First-principles data

Formula; Symmetry; Case; Theory; Remark; Result
hexagonal GeSiC2; P-6m2, hexagonal; Bi dopant on a Ge site, 1 in 9; r²SCAN+D3(BJ); -; "a 3.150 Å; unit-cell edge length c 7.444 Å; ⟨dNN⟩ (dopant site, 3-fold coordination) 2.137 Å; ΔV_atom/V_atom 6.550 %"
rhombohedral Na4HgP2; R-3m, rhombohedral; Si dopant on a P site, 1 in 8; AM05; doubtful: it includes the strain energy of another functional's geometry; substitutional energy 1.95 eV
α-LiH2N; I-4, tetragonal; neutral vacancy on the Li sublattice (13-fold site), 32-atom cell; DFT (PBEsol); doubtful; max. atomic spin moment ms 0.124 Bohr magnetons
monoclinic SnGe3S2Se2; Pm, monoclinic; -; r²SCAN+rVV10; -; average electron effective mass 0.36 m_0
tetragonal Ni3Ag3Sn2; P-4m2, tetragonal; -; WC; doubtful: it includes the strain energy of another functional's geometry; formation energy 0.03 eV per atom
HfWO4; -; slab model of the (010) surface, about 10 Å thick ({110} on the underlying tetragonal axes), with S for the outermost O; r2SCAN meta-GGA; -; workfunction 4.34 eV
orthorhombic Ta2TiC3; Immm, orthorhombic; -; DFT (PBEsol); -; average bond length from Ti to its 6 closest atoms 2.188 Å
PtNiSi2; Pmn21; (010) surface, 10.8 Å film; r2SCAN meta-GGA; -; density of states within about 0.2 eV of the Fermi energy 0.301 states/eV per atom